Calculations on K2CoI4 [P21/m] with DFT (r2SCAN) yield a maximum local magnetic moment of 2.46 μ_B, a magnetisation μ0M of 0.00 T and a ferromagnetic stabilization energy relative to the lowest competing magnetic order of -1 meV per magnetic atom.
With DFT (r2SCAN), we obtain for VRuAs [Pnma] a maximum local magnetic moment of 1.82 μ_B, a magnetisation μ0M of 0.00 T, a modulus of the electron spin polarization P(EF) of 0.0 % and a ferromagnetic stabilization energy relative to the lowest competing magnetic order of -99 meV per magnetic atom.
Calculations on Ti2Fe3Si [P63/mmc] with DFT (r2SCAN) yield a maximum local magnetic moment of 2.14 μ_B, a magnetisation μ0M of 0.61 T and a modulus of the electron spin polarization P(EF) of 35 %.
Calculations on Li2CrO2 [Immm] with r2SCAN+rVV10 yield a maximum local magnetic moment of 2.81 μ_B, a magnetisation μ0M of 0.00 T and a ferromagnetic stabilization energy relative to the lowest competing magnetic order of -220.5 meV per magnetic atom.